Simulation summary

Au3 Mo1 Ti4 [#123] | r2SCAN | formation energy per atom: -0.4 eV atom⁻¹
Br2 Cl2 Mo1 [#12] | HSE06 | calculated direct band gap: 1.27 eV
WMnB [Pmma] | r2SCAN | cell volume per atom: 11 A^3/atom
Co3 In1 Sn5 [#12] | r2SCAN | ⟨V_Bader⟩(Co): 15.2 Å^3 | ⟨V_Bader⟩(In): 23.1 Å^3 | ⟨V_Bader⟩(Sn): 25.1 Å^3